Simulation summary

r2SCAN+rVV10 predicts that Hf0.5Zr0.5O2 in the tetragonal P42/nmc structure with Sc replacing 12.5% of the cations, charge-balanced by vacancies on 3.12% of the O sites (epitaxially strained to the (111) plane of the polar phase at +2% biaxial strain, in its own lowest-energy orientation, single Hf14Zr14Sc4O62 SQS) (remark: the tetragonal cell is distorted, and is tetragonal only on average) has a mean bond length of O of 2.141 Å.